## In2V2O3S3 in C2, monoclinic, spins alternating (010) planes
HSE06 results
magnetization M: 0.00 Bohr magnetons per atom

## Na2FeO2F in P-3m1
r2SCAN results
magnetization M: 0.00 Bohr magnetons per atom

## CdI2-type ferrous iodide
vdW-DF results
magnetization M: 1.33 Bohr magnetons per atom

## Ni2H in R-3m, rhombohedral
BLYP results
magnetization M: 0.12 Bohr magnetons per atom